{"compound": "Mo3CrN4", "space_group": "P-6m2", "system": "Cu substituting for Cr, 1 in 4", "method": "r2SCAN meta-GGA", "DOS near EF (about ±0.4 eV) [states/eV per atom]": 0.440}
{"compound": "LaScGe", "space_group": "I4/mmm", "system": "(100) surface, 6.5 Å film", "method": "r2SCAN meta-GGA", "surface energy γ [J/m2]": 1.25}